Simulation summary

monoclinic In₃SbSe₆ (C2/m)
functional: r²SCAN+rVV10
total magnetic moment per atom: 0.00 Bohr magnetons per atom

cubic CdZn₃Te₄ (P4̄3m)
functional: r²SCAN+rVV10
total magnetic moment per atom: 0.00 Bohr magnetons per atom

rhombohedral WSi₂N₄ (R3̄m)
functional: r²SCAN
total magnetic moment per atom: 0.00 Bohr magnetons per atom

trigonal In₄Se₃ (P3̄m1)
functional: r²SCAN+D4
total magnetic moment per atom: 0.00 Bohr magnetons per atom

TlCuThSeS2 (Cmcm)
functional: r²SCAN
total magnetic moment per atom: 0.00 Bohr magnetons per atom

Ni3GaGe2Si3 (Imm2)
functional: revTPSS
total magnetic moment per atom: 0.00 Bohr magnetons per atom

defect spinel Zn₂Ti₃O₈
functional: r²SCAN+U
total magnetic moment per atom: 0.00 Bohr magnetons per atom

orthorhombic LuMg₂O₂(BO₃) (Pbam)
functional: r²SCAN+rVV10
total magnetic moment per atom: 0.00 Bohr magnetons per atom

tetragonal Be₂PoTe (P4̄m2)
functional: HSE
total magnetic moment per atom: 0.00 Bohr magnetons per atom

Ba4Ta6O19 (I23)
functional: r²SCAN
total magnetic moment per atom: 0.00 Bohr magnetons per atom

triclinic TiO₂(HF)·H₂O (P1̄)
functional: r²SCAN+rVV10
total magnetic moment per atom: 0.00 Bohr magnetons per atom

orthorhombic Gd₃AlO₆ (Cmc2₁)
functional: r²SCAN
remark: the magnetic order is undecided
total magnetic moment per atom: 0.70 Bohr magnetons per atom

tetragonal BaAg₂GeS₄ (I4̄2m)
functional: HSE
total magnetic moment per atom: 0.00 Bohr magnetons per atom

tetragonal LiBaAl₃N₄ (I4₁/a)
functional: r²SCAN
total magnetic moment per atom: 0.00 Bohr magnetons per atom

Ba2(O2)2·H2O (Fmm2)
functional: r²SCAN
total magnetic moment per atom: 0.00 Bohr magnetons per atom

cubic HfS (Fm3̄m)
functional: r²SCAN
total magnetic moment per atom: 0.00 Bohr magnetons per atom